Within r²SCAN with spin–orbit coupling, electrons in AlSnSe in R-3m (remark: The undoped crystal's own electrons and holes change the coefficient by 10 μV/K or more up to 10²¹ per cm³ at 300 K, up to 10²¹ at 600 K and up to 10²¹ at 900 K, and the second set's often at heavier doping and lower temperature too. Those values, of which some even have their sign reversed, hang on the overlap, and on giving electrons and holes the same relaxation time. r2SCAN can close a real gap. HSE06 gives these bands no gap) is found to have a highest power factor over relaxation time (300 K) of 14 ×10¹⁰ W/(m K² s), a highest power factor over relaxation time (600 K) of 26 ×10¹⁰ W/(m K² s) and a highest power factor over relaxation time (900 K) of 38 ×10¹⁰ W/(m K² s). Electrons in Ag₃Sc₃TiS₈ in R3̄m, no. 166 was studied in r²SCAN with spin–orbit coupling (remark: The undoped crystal's own electrons and holes change the coefficient by 10 μV/K or more up to 10¹⁸ per cm³ at 600 K and up to 10¹⁹ at 900 K, and the second set's often at heavier doping and lower temperature too. Those values, of which some even have their sign reversed, hang on the gap, and on giving electrons and holes the same relaxation time. r2SCAN usually makes a gap too narrow. HSE06 gives these bands a gap of 1.61 eV), where its highest power factor over relaxation time (300 K) equals 27 ×10¹⁰ W/(m K² s), its highest power factor over relaxation time (600 K) equals 37 ×10¹⁰ W/(m K² s) and its highest power factor over relaxation time (900 K) equals 36 ×10¹⁰ W/(m K² s). Holes in SrSi(AsO₄)₂ in C2/m, no. 12 was studied in HSE06 with spin–orbit coupling, where its highest power factor over relaxation time (300 K) equals 16 ×10¹⁰ W/(m K² s), its highest power factor over relaxation time (600 K) equals 29 ×10¹⁰ W/(m K² s) and its highest power factor over relaxation time (900 K) equals 37 ×10¹⁰ W/(m K² s). Within r²SCAN with spin–orbit coupling, holes in YCuZnAs2 in P3m1 (remark: The undoped crystal's own electrons and holes change the coefficient by 10 μV/K or more up to 10¹⁸ per cm³ at 300 K, up to 10¹⁹ at 600 K and up to 10²⁰ at 900 K, and the second set's often at heavier doping and lower temperature too. Those values hang on the gap, and on giving electrons and holes the same relaxation time. r2SCAN usually makes a gap too narrow. HSE06 gives these bands a gap of 0.37 eV) is found to have a highest power factor over relaxation time (with a coefficient of at least 100 microvolt per K, 300 K) of 3.6 ×10¹⁰ W/(m K² s), a highest power factor over relaxation time (with a coefficient of at least 100 microvolt per K, 600 K) of 17 ×10¹⁰ W/(m K² s) and a highest power factor over relaxation time (with a coefficient of at least 100 microvolt per K, 900 K) of 40 ×10¹⁰ W/(m K² s). Within HSE06 with spin–orbit coupling, holes in ZnWN₂ in P6₃mc, no. 186 is found to have a highest power factor over relaxation time (300 K) of 2.8 ×10¹⁰ W/(m K² s), a highest power factor over relaxation time (600 K) of 8.4 ×10¹⁰ W/(m K² s) and a highest power factor over relaxation time (900 K) of 16 ×10¹⁰ W/(m K² s). Electrons in Ba(N₃)Cl in P2₁/m, no. 11 was studied in r²SCAN with spin–orbit coupling, where its highest power factor over relaxation time (300 K) equals 4.8 ×10¹⁰ W/(m K² s), its highest power factor over relaxation time (600 K) equals 12 ×10¹⁰ W/(m K² s) and its highest power factor over relaxation time (900 K) equals 19 ×10¹⁰ W/(m K² s). Within r²SCAN with spin–orbit coupling, electrons in MgAl₂Se₄ in I4̄, no. 82 is found to have a highest power factor over relaxation time (with a coefficient of at least 100 microvolt per K, 300 K) of 5.5 ×10¹⁰ W/(m K² s) and a highest power factor over relaxation time (with a coefficient of at least 100 microvolt per K, 600 K) of 26 ×10¹⁰ W/(m K² s). Within r²SCAN with spin–orbit coupling, holes in chalcopyrite LiInTe₂ is found to have a highest power factor over relaxation time (300 K) of 6.8 ×10¹⁰ W/(m K² s), a highest power factor over relaxation time (600 K) of 20 ×10¹⁰ W/(m K² s) and a highest power factor over relaxation time (900 K) of 35 ×10¹⁰ W/(m K² s).